Calculated properties

Ge2TeSe (R3m), (01-15) surface by DFT (r2SCAN) -> surface energy 0.2 J m-2
RbGdZnSe3 (Cmcm) by hybrid DFT (HSE06) -> computed smallest direct band-gap energy Eg,dir 3.03 eV, computed electronic band gap Eg with SOC included 2.90 eV
CrFe3As4 (P-42m) by DFT (r2SCAN) -> B0 18 GPa
Os2Ir3Pd2 (R-3m) by DFT (r2SCAN) -> heat of formation 0.1 eV per atom
Cu2ZnHfTe4 (I-4), (123) surface plane by DFT (r2SCAN) (remark: may be polar) -> surface energy 0.3 J m-2
ordered Sc0.25Al0.75N (Cmmm) by an optimally tuned hybrid (PBE-based) -> offset of the lowest direct gap above the band gap, calculated with the optimally tuned hybrid 0.00 eV, optimally tuned αSR 23.3 %, mean-square spread of the Wannier orbital chosen for optimal tuning 1.47 Å²
Li18Cd11Sn9SbHS39 (P1) by DFT (r2SCAN) -> heat of formation -0.9 eV per atom
NaHoP4O12 (P21/c) by DFT (r2SCAN) -> mean atomic volume 12 Å^3/atom
KAg3Bi3AuCr16O56 (I4) by DFT (r2SCAN) -> heat of formation -1.6 eV per atom
B2AsP (Pna21) by DFT (r2SCAN) -> heat of formation -0.3 eV per atom
Ti2V4O13 (C2/m) by DFT (r2SCAN) -> heat of formation -2.8 eV per atom
Ba5In3HfTa3O18 (P1) by DFT (r2SCAN) -> mean atomic volume 14 Å^3/atom
Ca2CrN3 (P-1) by DFT (r2SCAN) -> heat of formation -1.2 eV per atom
CsAgZrS3 (P21/m) by DFT (r2SCAN) -> computed smallest direct band-gap energy Eg,dir 1.26 eV
NaSrHO (Amm2) by DFT (r2SCAN) -> rigidity modulus 36 GPa, Young's modulus of elasticity 88 GPa
HgBe3Te4 (P63mc) by r²SCAN+rVV10 -> mean atomic volume 25 Å^3/atom
Rb2Cd2BrCl5 (Pmc21) by r²SCAN+rVV10 -> ionisation energy of a hydrogen-like donor 85.35 meV, hydrogenic donor radius 9.7 angstrom, ε_static (point-charge screening) 9.7
CaPaSb2 (I41/amd) by DFT (r2SCAN) -> magnetic moment per atom 0.2 μB/atom
Na2Sr3NdCuZn4Si5 (P63mc) by r²SCAN+rVV10 (remark: 4f moments left out) -> magnetic moment per atom 0.0 μB/atom
SrLaRu2O6 (Pmn21), (210) surface by DFT (r2SCAN) -> surface energy 1.5 J m-2
Ti4Cd3ZnB7 (Cmcm) by DFT (r2SCAN) -> heat of formation -0.8 eV per atom
AgCu2TaTe2Se2 (Cmm2), H_i by the study of a defect (r²SCAN, against HSE06's band edges) -> defect formation enthalpy at mid-gap EF under the growth conditions most favourable to the defect 1.95 eV
Na5TlCo2Hf2V6O24 (C2/c) by DFT (r2SCAN) -> magnetic moment per atom 0.1 μB/atom
MoZn4In7Sn4Sb15Br (P1), (001) surface plane by DFT (r2SCAN) -> surface energy 0.5 J m-2